1. Pb5SnS4Se2 [P-3m1], +2.4% biaxial strain in the (11-20) plane, other dimensions held: r2SCAN lowest zone-centre optic mode frequency (negative when imaginary) -83.52 cm^-1
2. TaZrCN [R3m, No. 160]: PET-OMAD-S (machine-learned potential) average volume per atom 11.4 Å^3/atom